DFT results

With DFT-r2SCAN, we obtain for Ra2MgCaSe4 (space group P2/m) a computed lowest direct band-gap energy E_dir of 2.272 eV. Calculations on CsSbBr6 (space group R-3) (using the CsSbCl6 cell parameters) with DFT-PBEsol yield a computed lowest direct band-gap energy E_dir of 1.024 eV.